triclinic CrCaP<sub>2</sub>O<sub>7</sub> in P-1
functional: r²SCAN+U
MFP above which phonons contribute half of κ<sub>L</sub> at 300 K from the Boltzmann transport equation with r²SCAN+U: 7.0 nm
4-phonon to total scattering rate ratio τ<sub>4ph</sub>⁻¹/τ<sub>tot</sub>⁻¹ for heat-carrying modes (phonon BTE, r2SCAN+U, 300 K): 21.7 %

(101) orthorhombic MnBiS<sub>2</sub>Cl surface in Pnma
functional: DFT-r2SCAN
surface formation energy: 0.24 J m⁻²